First-principles data

Calculations on orthorhombic Na5InO4(010) surface [Pmmn, orthorhombic] (15.2 Å thick film) with HISS yield an electron affinity of 1.6 eV. Calculations on the (010) surface of Cu2HgGeS3Se [Cm] (11.7 Å film) with HISS yield an electron affinity of 4.6 eV. Calculations on a nanosheet of monoclinic W4MoS6Te4 [Cm, monoclinic] (1-layer slab) with rVV10 (remark: doubtful) yield an electron affinity of 3.7 eV. Calculations on tetragonal NiTa2O6(001) surface [P4_2/mnm, tetragonal] (13.5 Å thick film) with PBEsol yield an electron affinity of 5.9 eV.